Calculated properties

O vacancy near the interface of orthorhombic Hf0.5Zr0.5O2(100) on amorphous Al2O3, 2.9 Å from interface 2 in a-Al2O3, coordinated by 3 Al by TASK (remark: one site in one model; shallow levels aren't counted; a lower structure may be missing) => stable charge with the Fermi level at the VBM of orthorhombic Hf0.5Zr0.5O2 2 e, stable charge with the Fermi level at the CBM of orthorhombic Hf0.5Zr0.5O2 0.00 e